Within HSE06, Zn substituting for Ag in BaCaAg2As2 [P-3m1] (1 in 8) (remark: doubtful: it includes the strain energy of another functional's geometry) is found to have a substitutional energy of 0.64 eV.

Cd at the Al position (CdAl) (site 1 of 3) in ordered Ga0.25Al0.75Sb [Cc] (1 in 12) was studied in r2SCAN, where its substitutional energy equals 0.86 eV.

Within r2SCAN+SOC, As substituting for Ge in HfTi9Ge6 [P312] (1 in 12) (remark: doubtful: it includes the strain energy of another functional's geometry) is found to have a substitutional energy of -0.65 eV.

Au substituting for Cu (next to 8 Al and 4 Pt) in Pt3Cu2Al3 [P4mm] (1 in 8) was studied in r2SCAN+rVV10, where its substitutional energy equals -0.30 eV.

Within r2SCAN+rVV10, W at the Ir position (WIr) in B2 AlIr (1 in 16) (remark: doubtful: a missing or small moment may come from starting with too little spin, or none) is found to have a substitutional energy of 2.60 eV.

Al substituting for Mg (site 1 of 3) in Mg5ZnGa6 [Immm] (1 in 15) was studied in LDA (remark: doubtful: it includes the strain energy of another functional's geometry), where its substitutional energy equals 0.28 eV.

La at the Lu position (La_Lu) in zircon VLuO4 (1 in 6) was studied in PBEsol, where its substitutional energy equals 0.22 eV.

Within r2SCAN+rVV10, Li substituting for Mo in MoP2 [Cmc21] (1 in 12) is found to have a substitutional energy of 2.34 eV.

N at the O position (NO) in strontium ruthenium oxide (SrRu2O6) [P-31m] (1 in 18) was studied in LDA (remark: doubtful: it includes the strain energy of another functional's geometry), where its substitutional energy equals 2.97 eV.

B at the N position (BN) (site 1 of 5) in Cr3Ti3CN5 [P3m1] (1 in 20) was studied in PET-OMat-S (machine-learned potential) (remark: not the ground state), where its substitutional energy equals 2.61 eV.

Sn at the Sb position (SnSb) in ordered ScAs0.5Sb0.5 [P63/mmc] (1 in 8) was studied in LDA (remark: doubtful: it includes the strain energy of another functional's geometry), where its substitutional energy equals 1.19 eV.

Within r2SCAN, Au at the Zn position (AuZn) in barium zinc oxide (Ba2ZnO3) [C2/c] (1 in 4) is found to have a substitutional energy of 3.75 eV.

Within r2SCAN, Au at the Rh position (AuRh) in Zr-Rh-Pt compound Zr5Rh2Pt [Fmmm] (1 in 8) is found to have a substitutional energy of 0.58 eV.

Ge substituting for Al (next to 8 Al and 4 Zr) in ZrTi2Al5 [I4/mmm] (1 in 25) was studied in r2SCAN+SOC, where its substitutional energy equals 0.19 eV.

Within PET-MAD-S 1.6 (machine-learned potential), Nb at the Bi position (NbBi) in anti-ThCr2Si2-type BiLa2O2 (1 in 5) is found to have a substitutional energy of 4.62 eV.

Ag substituting for Sn in chalcopyrite CdSnP2 [I-42d] (1 in 8) was studied in LDA (remark: doubtful), where its substitutional energy equals 2.27 eV.